Calculated properties

With r2SCAN+U, we obtain for the random-alloy phase of Sr0.167Ba1.833Ti6O13 (C2/m) a formation energy per atom of -3.34 eV/atom.